Simulation summary

According to r2SCAN+rVV10, a regular aluminum–oxygen bond near the interface of Al<sub>2</sub>O<sub>3</sub> on As-terminated In<sub>0.5</sub>Ga<sub>0.5</sub>As(001) (1.0 Å into the amorphous Al2O3 from interface 1, the upper As-terminated (001) face of In0.5Ga0.5As against Al2O3, total charge 0, reaction: Al-O + HCl → Al-Cl + H-O) (remark: one path at one site in one model; the bonds that change differ from those named; an end point may not be fully relaxed; not checked against measurements) has an energy of the final state relative to the neutral site alone and HCl in the gas of -0.27 eV.